r²SCAN predicts that the (101̄0) face of Co₅W [P6̄2m, no. 189] (t_film = 3.8 Å) has a net magnetic moment of 1.5 μB per atom.

MS-B86bl predicts that TaZr₂HfN₄ [P3m1, no. 156] has a density of states within about 0.4 eV of the Fermi level of 0.326 states/eV per atom.

r²SCAN gives GaAgS₂ [I4/mcm, no. 140] a median energy of the optical transitions of 5.704 eV.

DFT-LDA gives Al₂BaPo₄ [I422, no. 97] a mean electron effective mass of 0.22 electron masses.

PET-OMAD-S (machine-learned potential) gives the (100) surface of TaPd3 [Pmmn] (6.8 Å film) a surface energy of 2.0 J/m².

DD-r2SCANH gives TiO2(B) [C2/m] a computed widest gap near the Fermi level of 4.880 eV and a computed gap between filled and empty levels of 4.880 eV. As measured, it has a band gap of 3.0 eV (TiO2 (B), n-type).

r²SCAN gives Cl substituting for Se (site 1 of 4) in CdZn5S2Se4 [P3m1] (1 in 12) a computed widest gap near the Fermi level of 1.581 eV and a computed gap between filled and empty levels of 0.000 eV.

DFT-LDA predicts that Pd₄SrSi₂ [P4₂/mnm, no. 136] (remark: doubtful: it includes the strain energy of another functional's geometry) has a formation energy of -0.8 eV per atom.